Formula & Symmetry & Functional & Enthalpy of formation [eV/atom] & measured \\
\hline
CsLiWO4 & F-43m & r²SCAN & -2.42 & - \\
HgRb₂Te₂ & Ibam & r2SCAN+rVV10 & -0.90 & - \\
La2Zn6Ge3 & P-62m & r²SCAN & -0.51 & - \\
LaB₂N₃ & Fdd2 & r²SCAN & -1.26 & - \\
LaCl3 & Pm-3m & r2SCAN+rVV10 & -2.66 & LaCl3 (P63/m): formation enthalpy = -263.6 kcal/mol (298 K) \\
IrCa₂SiCl & R3m & r2SCAN+rVV10 & -1.40 & - \\
Pb₁₂ZrK₁₆O₄ & P-43n & r2SCAN+rVV10 & -0.79 & - \\
CuZrGe & P4/nmm & r²SCAN & -0.64 & - \\
In₂Zr₃ScN₂ & P3m1 & r²SCAN & -1.27 & - \\
MoNbB₂ & Amm2 & r²SCAN & -0.69 & - \\
ZnSrBr₄ & I4₁/a & r2SCAN+rVV10 & -1.71 & - \\
elpasolite LaLiCs₂Cl₆ & Fm-3m & r2SCAN+rVV10 & -2.53 & - \\